First-principles data

RbGaHf2O6 [#123], (110) in-plane biaxial strain of +4.5%, no out-of-plane cell relaxation by r2SCAN → electron effective mass 0.47 electron masses